When an Al atom (bonded to O and 2 C, and to O of the surface) of intact adsorbed AlMe2(OiPr) on α-cristobalite SiO2(101) slab with a surface F density of 4.9 atoms/nm² (areal coverage of 0.61 per square nanometer) is calculated with r2SCAN+rVV10, the bond length Al-O is 1.87 Å, the shortest bond length Al-C is 1.94 Å, the longest bond length Al-C is 1.95 Å, the bond length Al-O (to the surface) is 1.88 Å and the height above the adsorbate-free surface's top heavy atom is 0.6 Å.